Computed values

Task: estimate the CCSD(T)//ωB97X-D3(BJ) result for the gas-phase dissociative ionization e⁻ + (CH2SiCl2)2 → C2H4Cl3Si2 (SMILES Cl[Si]1C[Si](Cl)(Cl)C1) + Cl⁺ + 2 e⁻ (parent molecule: 1,1,3,3-tetrachloro-1,3-disilacyclobutane) (remark: not checked against measurements).
Answer: thermochemical threshold at 0 K 17.63 eV